First-principles data

At the r²SCAN level, LaMg₂Zn₂ (I4/mmm, No. 139) (at the lattice parameters of SrMg₂Zn₂) shows a mean nearest-neighbour distance of 2.820 Å and an average nearest-neighbor distance at the 16-coordinate La site of 3.573 Å.
At the PBEsol level, WC-type niobium mononitride (P6̄m2, No. 187) (shear strain of +4.5% between the [112̄0] and [11̄00] directions) shows a mean nearest-neighbour distance of 2.199 Å, a minimum distance from N to its nearest neighbors of 2.199 Å and a d_max from N to its first coordination shell of 2.235 Å.
At the r2SCAN+D3(BJ) level, V3S4Se2 (P3m1) (on the lattice of Sn3S4Se2) shows a mean nearest-neighbour distance of 2.469 Å and an average nearest-neighbor distance at the 6-coordinate V site of 2.495 Å.
At the r²SCAN level, GaPbIO6 (P312) (+1% biaxial strain in the (0001) plane, other dimensions held) shows a mean nearest-neighbour distance of 1.984 Å, a minimum distance from Ga to its nearest neighbors of 1.999 Å and a d_max from Ga to its first coordination shell of 1.999 Å.
According to r²SCAN, Sr₂CN₂I₂ (C2/m, No. 12) (at the lattice parameters of Ba₂CN₂I₂) has a mean nearest-neighbour distance of 2.303 Å and an average nearest-neighbor distance at the 3-coordinate Sr site of 2.769 Å.
According to r²SCAN, AgV₂Ga₄ (I4/mmm, No. 139) (remark: doubtful: two programs disagree under PBEsol) has a mean nearest-neighbour distance of 2.619 Å and a c of 5.230 Å.
According to r²SCAN, NbZr₂CN₂ (Imm2, No. 44) (at the lattice parameters of HfZr₂CN₂) has a mean nearest-neighbour distance of 2.263 Å and an average nearest-neighbor distance at the 6-coordinate Nb site of 2.302 Å.
According to r²SCAN, SrZrN2 (P4/nmm) (on the lattice of SrTiN2) has a mean nearest-neighbour distance of 2.075 Å and an average nearest-neighbor distance at the 5-coordinate Zr site of 2.059 Å.